Calculated properties

α-GeTe (R3m), substitutional Co impurity at the Ge site (CoGe); r²SCAN+rVV10; Co–Te nearest-neighbour bond length for charge 0 2.67 Å; off-center distance of the Co dopant, charge state 0 0.08 Å; Co–Te nearest-neighbour bond length for charge -1 2.64 Å; off-center distance of the Co dopant, charge state -1 0.04 Å; Co–Ge nearest-neighbour bond length for charge -3 2.25 Å; off-center distance of the Co dopant, charge state -3 3.09 Å
ZnTe (F-43m), interstitial Co; DD-RSH-CAM; Co–Te nearest-neighbour bond length for charge +2 2.59 Å; Co–Zn nearest-neighbour bond length for charge +1 2.74 Å; Co–Zn nearest-neighbour bond length for charge 0 2.62 Å; Co–Zn nearest-neighbour bond length for charge -1 2.48 Å